Computed values

Q: What does r2SCAN+rVV10 give for Cs4ICl3 in P4/mmm, #123?
A: The net magnetic moment is 0.0 μB per atom.

Q: What does r²SCAN give for Ir2Si (iridium silicide) in Pnma, #62?
A: The net magnetic moment is 0.0 μB per atom.

Task: estimate the r²SCAN result for the Y-Co-In compound Y2CoIn in P4/mmm, #123 (remark: the magnetic order is undecided).
Answer: net magnetic moment 0.2 μB per atom

Q: What does r²SCAN give for K2NaSbO4 in P2/c, #13?
A: The net magnetic moment is 0.0 μB per atom.

Task: estimate the r2SCAN+rVV10 result for NbInGa6Sb8 (niobium indium gallium antimonide) in F-43m, #216.
Answer: net magnetic moment 0.0 μB per atom

Q: What does r²SCAN give for the Zr-Pd-Sn compound Zr5Pd6Sn9 in P222_1, #17?
A: The net magnetic moment is 0.0 μB per atom.

Q: What does r²SCAN give for LiMgSn2Ta3WO16 in P-42_1m, #113?
A: The net magnetic moment is 0.0 μB per atom.

Q: What does r²SCAN give for the Ta-Re-Sn compound Ta2ReSn in P4/nmm, #129?
A: The net magnetic moment is 0.0 μB per atom.

Q: What does r²SCAN give for S4O11 in P1?
A: The net magnetic moment is 0.0 μB per atom.

Q: What does r²SCAN give for the La-Ni-Pb compound LaNiPb3 in Cmmm, #65?
A: The net magnetic moment is 0.0 μB per atom.

Q: What does r²SCAN give for MnZrO4 in P2/c?
A: The net magnetic moment is 0.0 μB per atom.

Q: What does r²SCAN give for the La-Pt-Ga compound LaPt3Ga2 in P6/mmm, #191?
A: The net magnetic moment is 0.0 μB per atom.

Task: estimate the r²SCAN result for BiSbO2S in C2/m, #12.
Answer: net magnetic moment 0.0 μB per atom

Task: estimate the r2SCAN+rVV10 result for Pr2VO4(AsO4) in I-4m2, #119 (remark: 4f moments left out).
Answer: net magnetic moment 0.0 μB per atom

Q: What does HSE give for CaMgTe2 in I-42d?
A: The net magnetic moment is 0.0 μB per atom.

Task: estimate the r²SCAN result for YMo15C8 (yttrium molybdenum carbide) in P1, #1.
Answer: net magnetic moment 0.0 μB per atom